rev-vdW-DF2 gives the reaction Mo(PhMe)2(g) + 10 CH3OH(g) → Mo(s) + 10 CO(g) + 14 CH4(g) (remark: this method missed its lab check, putting depositions too far uphill) a reaction energy without zero-point or thermal corrections of 0.66 eV, a Gibbs free energy change at 200 °C for gaseous reactants and products each at 1 bar of -9.50 eV, a Gibbs free energy change at 300 °C for gaseous reactants and products each at 1 bar of -11.32 eV and a Gibbs free energy change at 400 °C for gaseous reactants and products each at 1 bar of -13.11 eV.

r2SCAN+rVV10//rev-vdW-DF2 predicts that the reaction CoCp(CO)2(g) + 1/2 H2(g) → Co(s) + CpH(g) + 2 CO(g) (remark: this method missed its lab check, putting depositions too far uphill) has a reaction energy without zero-point or thermal corrections of 1.68 eV, a Gibbs free energy change at 200 °C for gaseous reactants and products each at 1 bar of 0.53 eV, a Gibbs free energy change at 300 °C for gaseous reactants and products each at 1 bar of 0.29 eV and a Gibbs free energy change at 400 °C for gaseous reactants and products each at 1 bar of 0.07 eV.

rev-vdW-DF2 predicts that the reaction CO(g) → 1/2 C(s) + 1/2 CO2(g) (remark: not checked against measurements) has a reaction energy without zero-point or thermal corrections of -1.27 eV, a Gibbs free energy change at 200 °C for gaseous reactants and products each at 1 bar of -0.76 eV, a Gibbs free energy change at 300 °C for gaseous reactants and products each at 1 bar of -0.67 eV and a Gibbs free energy change at 400 °C for gaseous reactants and products each at 1 bar of -0.58 eV.

rev-vdW-DF2 predicts that the reaction 2 Ni(iPr-dad)2(g) + 2 SiHCl3(g) → Ni2Si(s) + 2 iPr-dad(g) + SiCl4(g) + 2 CH3CHCH2(g) + 2 CH2CCH2(g) + 4 HCN(g) + 4 H2(g) + 2 HCl(g) (iPr-dad: 1,4-diisopropyl-1,4-diazabutadiene) (remark: this method missed its lab check, putting depositions too far uphill) has a reaction energy without zero-point or thermal corrections of 12.86 eV, a Gibbs free energy change at 200 °C for gaseous reactants and products each at 1 bar of 1.20 eV, a Gibbs free energy change at 300 °C for gaseous reactants and products each at 1 bar of -0.88 eV and a Gibbs free energy change at 400 °C for gaseous reactants and products each at 1 bar of -2.96 eV.

optB88-vdW//rev-vdW-DF2 gives the reaction Ru(acac)3(g) + 9 (CH3)2NNH2(g) → Ru(s) + 9 CH3NCH2(g) + 9 HCN(g) + 6 CO(g) + 39/2 H2(g) (acac: acetylacetonate) (remark: this method missed its lab check, putting depositions too far uphill) a reaction energy without zero-point or thermal corrections of 24.29 eV, a Gibbs free energy change at 200 °C for gaseous reactants and products each at 1 bar of -4.64 eV, a Gibbs free energy change at 300 °C for gaseous reactants and products each at 1 bar of -9.47 eV and a Gibbs free energy change at 400 °C for gaseous reactants and products each at 1 bar of -14.35 eV.

rev-vdW-DF2 predicts that the reaction 4 Ti(CH3)Cl3(g) + 5/2 [AlH(CH3)2]2(g) → TiAl2(s) + 3 TiCl4(g) + 3 Al(CH3)3(g) + 5 CH4(g) (remark: this method missed its lab check, putting depositions too far uphill) has a reaction energy without zero-point or thermal corrections of -3.05 eV, a Gibbs free energy change at 200 °C for gaseous reactants and products each at 1 bar of -5.05 eV, a Gibbs free energy change at 300 °C for gaseous reactants and products each at 1 bar of -5.52 eV and a Gibbs free energy change at 400 °C for gaseous reactants and products each at 1 bar of -5.98 eV.

RPBE//rev-vdW-DF2 predicts that the reaction Co(iPr-dad)2(g) + 37/2 AlH(CH3)2(g) → CoAl(s) + 35/2 AlH2(CH3)(g) + 21/2 CH3CCH(g) + 4 HCN(g) + 14 H2(g) (iPr-dad: 1,4-diisopropyl-1,4-diazabutadiene) (remark: this method missed its lab check, putting depositions too far uphill) has a reaction energy without zero-point or thermal corrections of 37.74 eV, a Gibbs free energy change at 200 °C for gaseous reactants and products each at 1 bar of 15.79 eV, a Gibbs free energy change at 300 °C for gaseous reactants and products each at 1 bar of 12.23 eV and a Gibbs free energy change at 400 °C for gaseous reactants and products each at 1 bar of 8.71 eV.

r2SCAN+rVV10//rev-vdW-DF2 predicts that the reaction WOF4(g) + 5 SiH4(g) → WSi2(s) + 2 SiF2(g) + SiO(g) + 10 H2(g) (remark: this method missed its lab check, putting depositions too far uphill) has a reaction energy without zero-point or thermal corrections of 0.77 eV, a Gibbs free energy change at 200 °C for gaseous reactants and products each at 1 bar of -3.60 eV, a Gibbs free energy change at 300 °C for gaseous reactants and products each at 1 bar of -4.42 eV and a Gibbs free energy change at 400 °C for gaseous reactants and products each at 1 bar of -5.27 eV.

optB88-vdW//rev-vdW-DF2 gives the reaction Pt(CH3)3Cp(g) + SiH2I2(g) → PtSi(s) + CpH(g) + 3/2 C2H4(g) + H2(g) + 2 HI(g) (remark: this method missed its lab check, putting depositions too far uphill) a reaction energy without zero-point or thermal corrections of 0.15 eV, a Gibbs free energy change at 200 °C for gaseous reactants and products each at 1 bar of -2.27 eV, a Gibbs free energy change at 300 °C for gaseous reactants and products each at 1 bar of -2.70 eV and a Gibbs free energy change at 400 °C for gaseous reactants and products each at 1 bar of -3.13 eV.

rev-vdW-DF2 predicts that the reaction RhH(CO)4(g) + 4 O3(g) → Rh(s) + 4 CO2(g) + 1/2 H2(g) + 4 O2(g) (remark: this method missed its lab check, putting depositions too far uphill) has a reaction energy without zero-point or thermal corrections of -15.74 eV, a Gibbs free energy change at 200 °C for gaseous reactants and products each at 1 bar of -17.49 eV, a Gibbs free energy change at 300 °C for gaseous reactants and products each at 1 bar of -17.88 eV and a Gibbs free energy change at 400 °C for gaseous reactants and products each at 1 bar of -18.25 eV.

optB88-vdW//rev-vdW-DF2 predicts that the reaction Ta(CH3)3Cl2(g) + 3/2 Si2H6(g) → TaSi2(s) + SiCl2(g) + 3 H2(g) + 3 CH4(g) (remark: this method missed its lab check, putting depositions too far uphill) has a reaction energy without zero-point or thermal corrections of -2.44 eV, a Gibbs free energy change at 200 °C for gaseous reactants and products each at 1 bar of -4.58 eV, a Gibbs free energy change at 300 °C for gaseous reactants and products each at 1 bar of -5.03 eV and a Gibbs free energy change at 400 °C for gaseous reactants and products each at 1 bar of -5.48 eV.

r2SCAN+rVV10//rev-vdW-DF2 gives the reaction Ni(tmeda)Cl2(g) + 2/3 Si3H8(g) → NiSi(s) + tmeda(g) + SiCl2(g) + 8/3 H2(g) (tmeda: tetramethylethylenediamine) (remark: this method missed its lab check, putting depositions too far uphill) a reaction energy without zero-point or thermal corrections of 0.23 eV, a Gibbs free energy change at 200 °C for gaseous reactants and products each at 1 bar of -1.89 eV, a Gibbs free energy change at 300 °C for gaseous reactants and products each at 1 bar of -2.28 eV and a Gibbs free energy change at 400 °C for gaseous reactants and products each at 1 bar of -2.67 eV.

r2SCAN+rVV10//rev-vdW-DF2 gives the reaction 3 Ir(CH2CHCH2)(CO)3(g) + 5 SiH4(g) → Ir3Si5(s) + 3 CH3CHCH2(g) + 9 CO(g) + 17/2 H2(g) (remark: this method missed its lab check, putting depositions too far uphill) a reaction energy without zero-point or thermal corrections of -1.70 eV, a Gibbs free energy change at 200 °C for gaseous reactants and products each at 1 bar of -9.76 eV, a Gibbs free energy change at 300 °C for gaseous reactants and products each at 1 bar of -11.32 eV and a Gibbs free energy change at 400 °C for gaseous reactants and products each at 1 bar of -12.88 eV.

optB88-vdW//rev-vdW-DF2 gives the reaction Sc(acac)3(g) + 3 [AlI3]2(g) + 6 H2(g) → Al3Sc(s) + 3 Al(acac)I2(g) + 12 HI(g) (acac: acetylacetonate) (remark: this method missed its lab check, putting depositions too far uphill) a reaction energy without zero-point or thermal corrections of 12.51 eV, a Gibbs free energy change at 200 °C for gaseous reactants and products each at 1 bar of 8.52 eV, a Gibbs free energy change at 300 °C for gaseous reactants and products each at 1 bar of 7.79 eV and a Gibbs free energy change at 400 °C for gaseous reactants and products each at 1 bar of 7.07 eV.

optB88-vdW//rev-vdW-DF2 gives the reaction Ti(CH3CH(CH3)O)4(g) + 2 SiH3CH3(g) → TiSi2(s) + 4 CH3C(CH3)O(g) + 2/3 CH3CCH(g) + 20/3 H2(g) (remark: this method missed its lab check, putting depositions too far uphill) a reaction energy without zero-point or thermal corrections of 8.45 eV, a Gibbs free energy change at 200 °C for gaseous reactants and products each at 1 bar of 1.89 eV, a Gibbs free energy change at 300 °C for gaseous reactants and products each at 1 bar of 0.75 eV and a Gibbs free energy change at 400 °C for gaseous reactants and products each at 1 bar of -0.39 eV.

r2SCAN+rVV10//rev-vdW-DF2 predicts that the reaction Ni(EtCp)2(g) + 3 AlH3(N(CH3)3)(g) → NiAl3(s) + 2 cyclo[C(CHCH3)CHCHCHCH](g) + 3 N(CH3)3(g) + 11/2 H2(g) (remark: this method missed its lab check, putting depositions too far uphill) has a reaction energy without zero-point or thermal corrections of 0.54 eV, a Gibbs free energy change at 200 °C for gaseous reactants and products each at 1 bar of -3.83 eV, a Gibbs free energy change at 300 °C for gaseous reactants and products each at 1 bar of -4.63 eV and a Gibbs free energy change at 400 °C for gaseous reactants and products each at 1 bar of -5.45 eV.

rev-vdW-DF2 gives the reaction 1/2 NiSi(s) + SiH2Cl2(g) → 1/2 NiSi2(s) + 1/2 SiCl4(g) + H2(g) (remark: not checked against measurements) a reaction energy without zero-point or thermal corrections of -0.10 eV, a Gibbs free energy change at 200 °C for gaseous reactants and products each at 1 bar of -0.29 eV, a Gibbs free energy change at 300 °C for gaseous reactants and products each at 1 bar of -0.32 eV and a Gibbs free energy change at 400 °C for gaseous reactants and products each at 1 bar of -0.35 eV.

rev-vdW-DF2 predicts that the reaction TaBr5(g) + 7/3 [AlCl3]2(g) + 7 H2(g) → Al3Ta(s) + 5/3 AlBr3(g) + 14 HCl(g) (remark: this method missed its lab check, putting depositions too far uphill) has a reaction energy without zero-point or thermal corrections of 14.63 eV, a Gibbs free energy change at 200 °C for gaseous reactants and products each at 1 bar of 10.73 eV, a Gibbs free energy change at 300 °C for gaseous reactants and products each at 1 bar of 9.94 eV and a Gibbs free energy change at 400 °C for gaseous reactants and products each at 1 bar of 9.16 eV.

r2SCAN+rVV10//rev-vdW-DF2 predicts that the reaction Ir(CH2CHCH2)3(g) → Ir(s) + 3 CH2CCH2(g) + 3/2 H2(g) (remark: this method missed its lab check, putting depositions too far uphill) has a reaction energy without zero-point or thermal corrections of 3.78 eV, a Gibbs free energy change at 200 °C for gaseous reactants and products each at 1 bar of 0.56 eV, a Gibbs free energy change at 300 °C for gaseous reactants and products each at 1 bar of 0.01 eV and a Gibbs free energy change at 400 °C for gaseous reactants and products each at 1 bar of -0.55 eV.

r2SCAN+rVV10//rev-vdW-DF2 predicts that the reaction 2 CoSi(s) + Si2H6(g) → 2 CoSi2(s) + 3 H2(g) (remark: not checked against measurements) has a reaction energy without zero-point or thermal corrections of -0.98 eV, a Gibbs free energy change at 200 °C for gaseous reactants and products each at 1 bar of -1.97 eV, a Gibbs free energy change at 300 °C for gaseous reactants and products each at 1 bar of -2.16 eV and a Gibbs free energy change at 400 °C for gaseous reactants and products each at 1 bar of -2.35 eV.

RPBE//rev-vdW-DF2 predicts that the reaction 2 Rh(acac)3(g) + 9 Al(N(CH3)2)3(g) + 15/2 H2(g) → Rh2Al9(s) + 6 CH3CHCH2(g) + 27 CH3NCH2(g) + 6 C2H4(g) + 12 H2O(g) (acac: acetylacetonate) (remark: this method missed its lab check, putting depositions too far uphill) has a reaction energy without zero-point or thermal corrections of 19.58 eV, a Gibbs free energy change at 200 °C for gaseous reactants and products each at 1 bar of -9.31 eV, a Gibbs free energy change at 300 °C for gaseous reactants and products each at 1 bar of -14.90 eV and a Gibbs free energy change at 400 °C for gaseous reactants and products each at 1 bar of -20.43 eV.

r2SCAN+rVV10//rev-vdW-DF2 gives the reaction Ni(tmeda)Cl2(g) + 6 SiH3Cl(g) → NiSi2(s) + tmeda(g) + 4 SiCl2(g) + 9 H2(g) (tmeda: tetramethylethylenediamine) (remark: this method missed its lab check, putting depositions too far uphill) a reaction energy without zero-point or thermal corrections of 5.06 eV, a Gibbs free energy change at 200 °C for gaseous reactants and products each at 1 bar of 0.25 eV, a Gibbs free energy change at 300 °C for gaseous reactants and products each at 1 bar of -0.63 eV and a Gibbs free energy change at 400 °C for gaseous reactants and products each at 1 bar of -1.52 eV.

optB88-vdW//rev-vdW-DF2 predicts that the reaction MoH2Cp2(g) + 2 SiCl4(g) + 4 H2(g) → MoSi2(s) + 2 CpH(g) + 8 HCl(g) (remark: this method missed its lab check, putting depositions too far uphill) has a reaction energy without zero-point or thermal corrections of 5.31 eV, a Gibbs free energy change at 200 °C for gaseous reactants and products each at 1 bar of 2.97 eV, a Gibbs free energy change at 300 °C for gaseous reactants and products each at 1 bar of 2.47 eV and a Gibbs free energy change at 400 °C for gaseous reactants and products each at 1 bar of 1.97 eV.

rev-vdW-DF2 gives the reaction TiCl4(g) + 13 AlH(CH3)2(g) → Al3Ti(s) + 6 Al(CH3)3(g) + 4 Al(CH3)2Cl(g) + 13/2 H2(g) (remark: this method missed its lab check, putting depositions too far uphill) a reaction energy without zero-point or thermal corrections of -7.45 eV, a Gibbs free energy change at 200 °C for gaseous reactants and products each at 1 bar of -7.43 eV, a Gibbs free energy change at 300 °C for gaseous reactants and products each at 1 bar of -7.50 eV and a Gibbs free energy change at 400 °C for gaseous reactants and products each at 1 bar of -7.55 eV.